First-principles data

| crystal | space group | case | theory | remark | result |
|---|---|---|---|---|---|
| an adatom of In on free-standing monolayer PdSe2 (pentagonal) | - | - | r²SCAN+rVV10 | not checked against measurements | binding energy of the free neutral atom to the sheet (positive if bound) 2.03 eV |
| monoclinic HfO2 | P21/c | interstitial Ni, net spin 1 μB at charge -1 and 0 μB at charge -2 | DD-r²SCAN + one-dimensional multiphonon theory with HSE06 coupling | one charge is never the lowest (negative U); a lower electronic state was found; one vibration describes it poorly; the carrier changes its orbital on the way; such values missed their lab check badly, and real capture can be far faster | direct non-radiative multiphonon capture cross-section for electrons at 300 K, defect initially in charge state -1 1.1e-18 cm² |